RPBE run on a single Ti adatom at a close-packed step of Rh(100) (remark: the same calculation in r2SCAN+rVV10 missed its lab check on metal adatoms) finished: adsorption energy at the step foot, relative to the free atom (negative = bound) = -6.759 eV
DFT (PBEsol) run on Au/Ru(0001) (single adatom, B step, triangular microfacet) (remark: the same calculation in r2SCAN+rVV10 missed its lab check on metal adatoms) finished: adsorption energy at the step foot, relative to the free atom (negative = bound) = -4.211 eV
RPBE run on single Zn atom adsorbed at a close-packed step of W(110) (remark: the same calculation in r2SCAN+rVV10 missed its lab check on metal adatoms) finished: adsorption energy at the step foot, relative to the free atom (negative = bound) = -1.567 eV